First-principles data

With r2SCAN+rVV10, we obtain for the etch reaction SnF4(s) + C2H6(g) → SnF3(C2H5)(g) + HF(g) of solid SnF4 in I4/mmm a ΔE_overall per atom removed of 2.43 eV.